crystal; symmetry; system; theory; electron work function [eV]
MgNiIn; P6_3/mmc, No. 194; (10-12) slab, spin-paired calculation; r2SCAN; 4.05